Computed values

Task: estimate the HSE06 ΔSCF on r²SCAN+rVV10 geometries result for an O atom (in C4H12NO3Si; bonded to 2 O) of the adsorbed product of the step O-SiMe2(NMe2)* + O3 → O-SiMe2(NMeCH2-OOOH)* (earlier: SiMe2(NMe2)2 binds at O-H and loses NMe2 as HNMe2) on α-cristobalite SiO2(101) with 4.9 single silanols per nm² (coverage 0.61 per nm²) (remark: not checked against measurements; the product may have lower forms; less sure, as electrons probably drifted into a level that the hole pulls down).
Answer: core-level O 1s binding-energy shift (relative to O bonded to 2 O in gaseous O3) -6.49 eV

Task: estimate the HISS result for a vacancy of Al in wurtzite AlN (P63mc) (net spin 1 μB at charge -2 and 0 μB at charge -3, in a metastable form at charge -2) (remark: such barriers missed their lab check, and real ones can be far lower).
Answer: classical activation energy for electron capture at charge -2, from the CC diagram 1.51 eV, Marcus barrier height for electron trapping at the defect with charge -2 1.54 eV and E_b (Marcus), hole capture, q = -3 1.60 eV